r²SCAN gives a Ga atom (bonded to 4 O; to 5 O without the defect; 2.34 Å from the defect) at an O vacancy (charge 0; the missing O was bonded to 1 In, 2 Ga and 1 Zn; nearest metals In at 1.2 Å, Ga at 1.7 Å, Ga at 2.3 Å, Zn at 2.6 Å and In at 3.6 Å) in amorphous InGaZnO4 (cooled at 270 K/ps) (remark: not checked against measurements; a learned potential made the glass; with the core hole its sign may differ) an initial-state gallium 1s core-electron binding energy minus its mean value in the film without defects of 0.41 eV and a defect-induced initial-state shift in the Ga 1s binding energy of the same atom of 0.51 eV.